| compound | system | functional | remark | initial-state contribution to the F 1s core-level shift relative to F bonded to Xe in gas-phase XeF2 [eV] |
|---|---|---|---|---|
| bare hexagonal La2O3(0001) surface | F atom (bonded to 3 La of the surface; F-surface La 2.36 to 2.98 Å) of reacted XeF2 (split into Xe (on La) and 2 × F (on La)), surface coverage 0.83 nm⁻² | r²SCAN ΔSCF on r²SCAN+rVV10 geometries | not checked against measurements; other products may be lower | -2.04 |